{"compound": "Hg4MgS3Se2", "space_group": "R3m", "method": "PBEsol", "remark": "without LO-TO splitting", "top optical phonon [cm⁻¹]": 340}
{"compound": "CuNaPS4", "space_group": "I-4", "method": "PBEsol", "density of states within about 0.2 eV of the Fermi level [states/eV per atom]": 0.527, "spin polarisation near the Fermi level [%]": 1.38}